DFT results

Compound	Case	Theory	Distance of closest approach between Mo and H atoms [angstrom]
single Mo atom on suspended h-BN monolayer with a tetravacancy centred on one N whose 6 edge atoms are each terminated by one H	where it lands	r2SCAN+rVV10	3.00